Relaxed structures from a DFT study of the aqueous cleavage of the Si-Si bond of SiF-Si at a corner of a ten-atom cage cut from silicon and capped with H, as on a (111) face (a cluster model of silicon) by HF with H3O⁺; 3 further explicit waters, its parts already together

They can include metastable forms and fragments. Learned potentials proposed many of the starting structures.

The reactants' complex (2 F, 25 H, 4 O and 10 Si atoms, charge +1, singlet), relaxed in B3LYP-D4 in a continuum of water:
41
pbc="F F F"
F 2.553 -0.754 -1.274
Si 1.564 0.396 -0.564
Si -0.156 0.919 -2.075
Si -1.569 2.488 -1.046
Si -0.339 4.423 -0.546
Si 1.425 3.89 0.909
Si 0.538 3.005 2.895
Si -0.693 1.065 2.418
Si -2.436 1.537 0.918
Si 0.713 -0.528 1.418
Si 2.844 2.309 -0.103
F 1.343 -4.516 0.56
O -0.969 -4.47 1.075
O -0.478 -3.183 -2.681
O 1.768 -3.352 -1.669
O -2.168 -2.727 -0.599
H 0.436 1.48 -3.32
H -0.916 -0.311 -2.424
H -2.681 2.817 -1.984
H 0.197 5.015 -1.803
H -1.225 5.429 0.101
H 2.22 5.115 1.211
H 1.638 2.679 3.844
H -0.346 4.017 3.536
H -1.251 0.489 3.676
H -3.137 0.266 0.577
H -3.421 2.461 1.544
H 1.842 -0.885 2.32
H -0.052 -1.759 1.1
H 3.964 1.956 0.811
H 3.411 2.852 -1.367
H 0.297 -4.483 0.807
H -1.435 -3.803 0.5
H -1.111 -4.181 1.992
H -1.129 -2.965 -1.964
H -0.526 -2.447 -3.313
H 0.791 -3.252 -2.124
H 2.126 -2.449 -1.514
H 1.64 -3.793 -0.77
H -3.096 -2.939 -0.792
H -2.176 -1.809 -0.282

The products' complex (2 F, 25 H, 4 O and 10 Si atoms, charge +1, singlet), relaxed in B3LYP-D4 in a continuum of water:
41
pbc="F F F"
F -2.766 0.027 0.565
Si -1.577 -0.108 -0.554
Si 0.409 -0.831 0.506
Si 2.312 -0.243 -0.751
Si 1.708 0.156 -2.984
Si 0.358 2.072 -3.132
Si 1.439 3.933 -2.193
Si 2.019 3.549 0.049
Si 3.376 1.637 0.172
Si 0.113 3.269 1.386
Si -1.7 1.723 -2.038
F -2.079 -1.403 -1.43
O -1.975 -3.76 2.241
O 0.505 -4.256 2.747
O -2.38 -4.028 -0.282
O -2.548 -1.389 3.067
H 0.297 -2.312 0.583
H 0.454 -0.275 1.882
H 3.248 -1.403 -0.692
H 2.933 0.349 -3.807
H 0.963 -1.019 -3.516
H 0.054 2.356 -4.563
H 2.68 4.211 -2.969
H 0.548 5.121 -2.299
H 2.779 4.723 0.567
H 3.734 1.351 1.588
H 4.636 1.885 -0.584
H 0.485 3.041 2.806
H -0.796 4.44 1.296
H -2.763 1.374 -3.02
H -2.121 2.926 -1.276
H -2.182 -2.805 2.55
H -1.786 -0.98 3.51
H -2.746 -0.801 2.316
H -0.99 -3.959 2.423
H -2.329 -3.184 -0.767
H 1.068 -4.053 1.982
H -2.145 -3.835 1.233
H -3.265 -4.379 -0.475
H 0.67 -5.193 2.942
H -0.64 2.074 0.92

An intermediate (2 F, 25 H, 4 O and 10 Si atoms, charge +1, singlet), relaxed in B3LYP-D4 in a continuum of water:
41
pbc="F F F"
F -2.331 -0.926 -0.539
Si -0.772 -0.956 0.147
Si 0.1 1.097 0.892
Si 2.448 1.035 0.996
Si 3.146 -0.911 2.106
Si 2.549 -2.818 0.875
Si 3.426 -2.677 -1.294
Si 2.488 -0.795 -2.328
Si 3.314 1.076 -1.183
Si 0.144 -0.847 -2.118
Si 0.208 -3.011 0.735
F -1.786 -1.084 1.788
O -3.548 2.56 1.341
O -3.388 0.431 2.812
O -2.165 2.572 -2.64
O -3.614 1.349 -0.981
H -0.293 2.158 -0.081
H -0.425 1.516 2.222
H 2.921 2.23 1.756
H 4.625 -0.88 2.295
H 2.523 -0.967 3.459
H 3.083 -4.03 1.565
H 3.082 -3.919 -2.043
H 4.912 -2.573 -1.251
H 2.918 -0.737 -3.758
H 4.804 1.067 -1.149
H 2.887 2.337 -1.854
H -0.336 0.373 -2.848
H -0.329 -1.993 -2.958
H -0.098 -4.007 -0.334
H -0.299 -3.578 2.016
H -2.69 -0.213 2.361
H -2.791 3.164 1.438
H -3.592 1.855 -0.105
H -4.34 3.096 1.525
H -3.439 1.297 2.276
H -3.071 0.65 3.707
H -1.424 1.986 -2.878
H -2.63 2.748 -3.475
H -3.195 0.465 -0.821
H -3.022 1.859 -1.677

An intermediate (2 F, 25 H, 4 O and 10 Si atoms, charge +1, singlet), relaxed in B3LYP-D4 in a continuum of water:
41
pbc="F F F"
F 2.697 1.86 -1.881
Si 1.277 1.525 -1.124
Si 0.861 3.398 0.245
Si 1.058 2.899 2.536
Si 2.632 1.179 2.811
Si 1.772 -0.834 1.97
Si -0.293 -1.339 2.968
Si -1.838 0.372 2.538
Si -0.976 2.301 3.55
Si -2.121 0.659 0.206
Si 1.515 -0.692 -0.364
F 0.266 1.547 -2.435
O 0.669 -2.688 -3.669
O -1.149 -3.531 -2.01
O -0.809 -0.532 -3.817
O -2.567 -1.437 -2.195
H -0.464 3.968 -0.105
H 1.9 4.411 -0.105
H 1.595 4.134 3.182
H 3.901 1.524 2.109
H 2.945 1.016 4.259
H 2.751 -1.932 2.229
H -0.065 -1.553 4.427
H -0.76 -2.641 2.406
H -3.098 0.005 3.26
H -1.923 3.443 3.385
H -0.711 2.173 5.016
H -2.679 2.072 0.253
H -0.652 1.069 0.022
H 0.34 -1.475 -0.816
H 2.722 -1.251 -1.04
H 1.571 -2.595 -3.314
H -3.496 -1.523 -2.47
H 0.757 -3.199 -4.492
H -0.146 -1.299 -3.82
H -0.377 -3.287 -2.628
H -0.789 -3.625 -1.108
H -1.588 -0.838 -3.212
H -0.384 0.243 -3.377
H -1.794 -2.714 -2.015
H -2.549 -0.814 -1.374
